Computed values

Crystal & System & Method & Remark & Result \\
\hline
amorphous SiO2 surface at a coverage of 4.1 OH per nm² & surface O atom (bonded to Si, and to Si of the adsorbate; 0.4 Å below the adsorbate-free surface's top heavy atom) beside the adsorbed product of the step O-SiH2I* + H2O → O-SiH2(OH)* + HI (earlier: SiH2I2 binds at O-H and loses I as HI), coverage 0.69 × 10¹⁴ cm⁻² & r²SCAN ΔSCF on r²SCAN+rVV10 geometries & its lab check passed, but had no case like this; one small patch, and a learned potential made the glass; the surface is metastable, as it has a lower form; the product may have lower forms & O 1s XPS peak position on a binding-energy scale zeroed at the adsorbate-free surface's vacuum level and calibrated with one measured line 538.14 eV; O 1s chemical shift referenced to the substrate's own O 1s line -0.06 eV; O 1s core-level shift excluding final-state screening, relative to the same line of the substrate -0.23 eV; O 1s final-state shift vs. the substrate line 0.17 eV \\
hydroxylated (-111) surface of monoclinic HfO2 (2.3 terminal OH/nm², 2.3 bridging OH/nm², 2.3 H2O/nm²) & surface O atom (bonded to H and 3 Hf; donating an H bond to O; 1.5 Å below the adsorbate-free surface's top heavy atom) beside reacted HCOOH (split into CHO2 (on Hf) and H (on O)), coverage 0.76 × 10¹⁴ cm⁻² & HSE06 ΔSCF on r²SCAN+rVV10 geometries & its lab check passed, but had no case like this; other products may be lower & O 1s XPS peak position on a binding-energy scale zeroed at the adsorbate-free surface's vacuum level and calibrated with one measured line 536.33 eV; O 1s chemical shift referenced to the substrate's own O 1s line 1.61 eV \\